Formula, System, Method, Remark, Result
the aqueous oxidation of the Cd-Te bond of Cd(OH)(H2O)2-TeH (a cluster model of CdTe) by H2O2, "3 further explicit waters, etchant at 1 mol/L, multistep oxidation", PBE0-D3(BJ)/SMD//B3LYP-D4, this method missed its lab check; a structure keeps a stray imaginary mode; includes the metal's uptake of water; the metal may hold too few waters, "Gibbs energy of the third intermediate relative to the separated reactants (with the bond whole and a new group other than water on the metal after the oxidant has split, 25 °C) -182.3 kJ/mol; Gibbs energy of the fourth transition state relative to the separated reactants (Te-O forms and 2 H transfers, 25 °C) -171.4 kJ/mol; Gibbs energy of the fourth intermediate relative to the separated reactants (with the bond whole and a new group other than water on the metal after the oxidant has split, 25 °C) -173.3 kJ/mol; Gibbs free energy of TS5 (H transfer) relative to the separated reactants at 25 °C -181.7 kJ mol⁻¹; Gibbs energy of the fifth intermediate relative to the separated reactants (with the bond whole and a new group other than water on the metal after the oxidant has split, 25 °C) -188.5 kJ/mol; Gibbs energy of the sixth transition state relative to the separated reactants (2 H transfers, 25 °C) -168.5 kJ/mol"
aqueous cleavage of the Si-O bond of Si(NH2)(OH)2-OSiH3 (a cluster model of silicon oxynitride) by HO2⁻ (keeping its O-O bond), "with 3 extra explicit water molecules and 1 M etchant, via an associative route", DLPNO-CCSD(T)/CBS//B3LYP-D4 plus ωB97M-V/SMD solvation, this method missed its lab check, "ΔG(INT3, adduct) vs. separated reactants at 25 °C 1.4 kJ mol⁻¹; Gibbs free energy of the fourth transition state (Si-O bond cleavage) relative to the separated reactants at 25 °C 40.8 kJ mol⁻¹; product-complex free energy at 25 °C, referenced to the free reactants -23.7 kJ mol⁻¹"
the aqueous cleavage of the Si-O bond of SiF3-OAl(OH)2(H2O) (a cluster model of a silicate of Al) by F⁻, "3 further explicit waters, etchant at 1 mol/L, associative path", r2SCAN-D4/SMD//B3LYP-D4, "this method missed its lab check; includes the metal's uptake of water; the metal may hold too few waters; forms with a further bridge, which can be much lower, were left out", "ΔG(INT3, adduct) vs. separated reactants at 25 °C -37.3 kJ mol⁻¹; ΔG_IM4 relative to the sum of the isolated reactants (adduct, T = 25 °C) -29.9 kJ mol⁻¹; relative free energy ΔG of the Si–O bond-breaking transition state TS5 at 25 °C (separated reactants taken as zero) -7.2 kJ mol⁻¹; product-complex free energy at 25 °C, referenced to the free reactants -25.6 kJ mol⁻¹"
hydrolysis of the Si–N bond in the silicon nitride cluster model Si(NH2)2(OH)-NHSiH3 by water in aqueous solution, "extra explicit H2O: 4, medium: pure water, mechanism: associative", r2SCAN-D4/SMD//B3LYP-D4, this method missed its lab check, "ΔG(INT3, adduct) vs. separated reactants at 25 °C 14.8 kJ mol⁻¹; ΔG_IM4 relative to the sum of the isolated reactants (adduct, T = 25 °C) 5.0 kJ mol⁻¹; relative free energy ΔG of the Si–N bond-breaking transition state TS5 at 25 °C (separated reactants taken as zero) 12.1 kJ mol⁻¹; product-complex free energy at 25 °C, referenced to the free reactants -56.1 kJ mol⁻¹"
Si–N bond cleavage by aqueous HF2⁻ in the silicon nitride cluster model Si(NH2)2(OH)-NHSiH3, "with 2 extra explicit water molecules and 1 M etchant, via an associative route", PBE0-D3(BJ)/SMD//B3LYP-D4, this method missed its lab check, "ΔG(INT3, adduct) vs. separated reactants at 25 °C 36.6 kJ mol⁻¹; ΔG‡ of TS4 measured from the separated reactants at 25 °C (Si–N scission and H transfer) 48.3 kJ mol⁻¹; product-complex free energy at 25 °C, referenced to the free reactants -38.2 kJ mol⁻¹"
the aqueous cleavage of the Si-O bond of SiF3-OAl(OH)2(H2O) (a cluster model of a silicate of Al) by HF, "3 further explicit waters, etchant at 1 mol/L, associative path", r2SCAN-D4/SMD//B3LYP-D4, "this method missed its lab check; includes the metal's uptake of water; the metal may hold too few waters; forms with a further bridge, which can be much lower, were left out", "ΔG(INT3, adduct) vs. separated reactants at 25 °C -28.1 kJ mol⁻¹; ΔG_IM4 relative to the sum of the isolated reactants (adduct, T = 25 °C) -32.0 kJ mol⁻¹; relative free energy ΔG of the Si–O bond-breaking transition state TS5 at 25 °C (separated reactants taken as zero) 6.5 kJ mol⁻¹; product-complex free energy at 25 °C, referenced to the free reactants -16.5 kJ mol⁻¹"
the aqueous cleavage of the Si-N bond of SiF3-NHSiH3 (a cluster model of silicon nitride) by HF, "4 further explicit waters, etchant at 1 mol/L, associative path", r2SCAN-D4/SMD//B3LYP-D4, this method missed its lab check, "ΔG(INT3, adduct) vs. separated reactants at 25 °C -57.7 kJ mol⁻¹; ΔG‡ of TS4 measured from the separated reactants at 25 °C (Si–N scission and H transfer) -16.4 kJ mol⁻¹; product-complex free energy at 25 °C, referenced to the free reactants -63.3 kJ mol⁻¹"
"Si(NH2)2(OH)-NH2 + HO2⁻ (O-O intact) in aqueous solution, Si-N bond cleavage (silicon nitride cluster model)", "with 3 extra explicit water molecules and 1 M etchant, via an associative route", DLPNO-CCSD(T)/CBS//B3LYP-D4 plus ωB97M-V/SMD solvation, this method missed its lab check, "ΔG(INT3, adduct) vs. separated reactants at 25 °C 1.9 kJ mol⁻¹; Gibbs free energy of the fourth transition state (Si-N bond cleavage) relative to the separated reactants at 25 °C 5.0 kJ mol⁻¹; product-complex free energy at 25 °C, referenced to the free reactants -32.6 kJ mol⁻¹"